First-principles data

r²SCAN run on orthorhombic PdSn4 (001) [Ccce, #68], slab thickness = 6.4 Å finished: work function = 4.23 eV
LDA run on TiCrSe2 [P-3m1] finished: net moment = 0.77 μB/atom
MACE-MPA-0 (machine-learned potential) run on BiSbTe3, neutral tellurium antisite on the bismuth site in a sheet, 20-site supercell, all Δμ = 0 relative to the elemental phases finished: defect formation energy = 1.10 eV
PBE run on tetragonal WRuO4 (001) [P-421m, #113], slab thickness = 5.7 Å finished: electron affinity = 4.73 eV
PBE run on LiPd2AsO4 [P4/nmm] finished: density = 5.714 g/cm³, mean distance to the nearest neighbour = 1.996 Å, lattice constant a = 6.840 Å, lattice constant c = 4.456 Å, mean distance from As to its 4 nearest neighbours = 2.003 Å
rev-vdW-DF2 run on monoclinic Mo2S3Se [Pm, #6] finished: hole mass (harmonic mean over directions) = 0.815 m_e
PET-OMat-S (machine-learned potential) run on C40 NbSi2 (0001) [P6222, #180], slab thickness = 4.4 Å (remark: doubtful) finished: surface energy = 1.89 J/m2
PBE+D3(BJ) run on monoclinic SbVSe4 [P2/m, #10], 2D slab, thickness 1 layer (remark: doubtful) finished: mean distance to the nearest neighbour = 2.559 Å, lattice constant b = 6.609 Å
revPBE run on rhombohedral InGaN2 [R3m, #160], neutral gallium vacancy, supercell size: 28 atoms finished: net spin moment of the cell = 2.986 μB, largest spin moment on one atom = 0.220 μB
r²SCAN run on cubic Mg2AgAu [Fm-3m, #225] finished: volume = 17.6 Å³/atom
PBE run on tetragonal RuNiAl2 (110) [P4/mmm, #123], slab thickness = 4.2 Å finished: work function = 4.77 eV
PBE+D4 run on cubic CuSe (110) [F-43m, #216], slab thickness = 9.6 Å finished: work function = 5.72 eV
PBE+D3 run on InGaNAs [R3m], (11-20) surface, 7.4 Å film finished: ionization energy = 4.50 eV
r²SCAN+D4 run on trigonal Cd6Mg5HgS6Te6 [P31m, #157] finished: mean electron mass = 0.20 m_e
PET-OMat-S (machine-learned potential) run on monoclinic FeNi3B4 [Pm, #6] finished: volume = 8.0 Å³/atom
mBJ run on tetragonal KInTe2 [I4/mcm, #140] finished: hole mass (harmonic mean over directions) = 0.749 m_e
PBEsol run on rhombohedral Al4P3As [R3m, #160], neutral phosphorus vacancy (site 2 of 6), supercell size: 48 atoms finished: mean outward shift of the defect site's first shell of neighbours = -0.230 Å, largest shift of a host atom = 0.410 Å
MACE-MPA-0 (machine-learned potential) run on hexagonal Ti3Co3GeSi2 [P-6, #174] finished: energy of formation = -0.73 eV/atom
AM05 run on tetragonal Zr2CN (110) [P4/mmm, #123], slab thickness = 11.6 Å (remark: doubtful: it includes the strain energy of another functional's geometry) finished: surface energy = 1.68 J/m2
optB86b-vdW run on monoclinic Pb6SSe3Te2 [Pm, #6], neutral selenium antisite on the lead site (site 6 of 6), 24-site supercell, all Δμ = 0 relative to the elemental phases (remark: doubtful: it includes the strain energy of another functional's geometry) finished: defect formation energy = 2.29 eV
LDA run on monoclinic NaSbO2 [C2/c, #15] finished: calculated smallest direct gap = 1.054 eV
PBEsol run on rhombohedral La4Hf3O12 [R-3, #148] finished: volume = 13.4 Å³/atom
GLLB-SC run on 3C-SiC [F-43m, #216] finished: calculated smallest direct gap = 5.600 eV; vs observed: smallest direct gap = 6.0 eV (3C, 298 K)
PBE run on cubic Na5Li3O4 [P-43m, #215] (remark: doubtful) finished: hole mass (harmonic mean over directions) = 1.518 m_e
PBE run on BaAgAs [P63/mmc], (11-20) surface, 9.0 Å film finished: ionization energy = 3.33 eV
PBE run on orthorhombic MoGeO4 (010) [Cmmm, #65], slab thickness = 6.7 Å (remark: not the ground state) finished: surface energy = 0.74 J/m2
PBE run on orthorhombic TaIrSi2 (010) [Pmn21, #31], slab thickness = 11.2 Å finished: work function = 4.31 eV
PBEsol run on rhombohedral MgB2TiO6 [R-3, #148], neutral titanium antisite on the magnesium site, supercell size: 40 atoms finished: mean outward shift of the defect site's first shell of neighbours = -0.071 Å, largest shift of a host atom = 0.078 Å
r²SCAN run on zinc-blende SiGe [F-43m, #216] finished: lattice constant a = 5.545 Å
PBEsol run on antifluorite Mg2Sn [Fm-3m, #225] finished: density of states within about 0.4 eV of the Fermi level = 0.126 states/eV per atom
PBE run on trigonal Zn2SeTe (11-20) [P3m1, #156], slab thickness = 6.3 Å finished: electron affinity = 3.60 eV
PBEsol run on rhombohedral Co4GeSi3 [R3, #146], neutral interstitial hydrogen, supercell size: 32 atoms finished: largest shift of a host atom = 0.079 Å